DFT results

Compound	Symmetry	Case	Method	d_min(Si–X) in bulk, X = any neighboring atom, charge state 0 [Å]	net charge on the silicon atom from Löwdin population analysis, for the bulk defect with total charge 0 [e]	ΔV_rel (bulk, q = 0) [Å^3]
C (carbon)	#227	C-site Si impurity at the 90-degree Shockley partial dislocation, Burgers vector 1/6⟨112⟩, line along ⟨110⟩, glide plane (111), core structure: glide set, with the double-period reconstruction, one defect per 10.1 Å of line	r²SCAN	1.72	1.27	9.0